Compound	Space group	Functional	Result
ordered Cu<sub>3</sub>Sn<sub>0.5</sub>Si<sub>0.5</sub>	Pmm2	PBEsol	longest distance from Cu to its first shell of neighbours 2.982 Å
SrCaSn2O6	P4/mmm	MACE-MPA-0 (machine-learned potential)	volume 13.7 Å³/atom